Formula & Space group & System & Theory & Remark & Intrinsic resistivity at 300 K [micro-ohm cm] & measured \\
\hline
monoclinic hafnium zirconium tantalum silicide (HfZrTa2Si2) & Cm, No. 8 & - & DFT-PBEsol & - & 27.1 & - \\
MoRuP & P-62m & - & DFT-PBEsol & doubtful & 111.9 & - \\
hexagonal Mg-Ag-Ga-Al compound Mg3AgGa2Al3 & P-62m, No. 189 & - & DFT-PBEsol & - & 10.1 & - \\
WMo2 & Cmme & on the lattice of NbMo2 & DFT-PBEsol & - & 7.0 & - \\
trigonal tungsten tantalum nitride (W5TaN6) & P3m1, No. 156 & - & DFT-PBEsol & doubtful & 132.3 & - \\
rhombohedral Nb-Ru-Mo compound Nb3Ru2Mo2 & R-3m, No. 166 & - & DFT-PBEsol & - & 38.4 & - \\
orthorhombic La-Ag-Pt compound LaAg2Pt3 & Cmmm, No. 65 & - & DFT-PBEsol & - & 19.3 & - \\
NiAs-type SnCu & P63/mmc & - & DFT-PBEsol & - & 5.4 & - \\
Ba2PdCuP2 & P-6m2 & - & DFT-PBEsol & - & 29.2 & - \\
Ag3Zn & P63/mmc & - & DFT-r2SCAN & - & 5.1 & - \\
A15 V3Co & - & - & DFT-PBEsol & - & 26.2 & - \\
tetragonal lanthanum nickel tin germanide (LaNiSn2Ge) & I4mm, No. 107 & - & DFT-PBEsol & - & 19.9 & - \\
δ-AuSn & P63/mmc, No. 194 & -0.5% strain applied along the [11-20] axis & DFT-r2SCAN & doubtful: the k-mesh, or the interpolation on it, may be too coarse & 11.8 & unstrained AuSn (P63/mmc): resistivity 8 μΩ cm (298 K) \\
orthorhombic titanium molybdenum silicide (TiMoSi2) & Pmm2, No. 25 & - & DFT-PBEsol & - & 17.0 & - \\
orthorhombic Ca-Y compound CaY3 & Pmm2, No. 25 & - & DFT-r2SCAN & doubtful & 122.7 & - \\
face-centered cubic platinum & - & (110) in-plane biaxial strain of +1% & DFT-r2SCAN & - & 10.6 & unstrained Pt (Fm-3m): resistivity 10.6 μΩ cm (wire) \\
Y2NiCu & Amm2 & - & DFT-PBEsol & - & 22.6 & - \\
tetragonal Hf-Nb-Pt compound HfNb2Pt & P42/mmc, No. 131 & - & DFT-PBEsol & - & 44.2 & - \\
tetragonal molybdenum gallium antimonide (MoGaSb) & I4mm, No. 107 & constrained to the MoAlSb lattice & DFT-r2SCAN & doubtful & 42.1 & - \\
monoclinic Nb2V2CN3 & P2/m, No. 10 & - & DFT-r2SCAN & - & 41.9 & - \\
cubic Mg-Ti-Cu-Pt compound MgTiCuPt & F-43m, No. 216 & - & DFT-PBEsol & - & 42.4 & - \\
trigonal scandium tin carbide (Sc6Sn2C) & P-3m1, No. 164 & constrained to the Sc6Sn2O lattice & DFT-PBEsol & - & 68.7 & - \\
tetragonal hafnium nickel silicide (HfNi2Si2) & I4/mmm, No. 139 & - & DFT-PBEsol & - & 12.1 & - \\
cubic Zr-Pt-Cu compound Zr6PtCu & Pm-3, No. 200 & - & DFT-r2SCAN & doubtful & 113.7 & - \\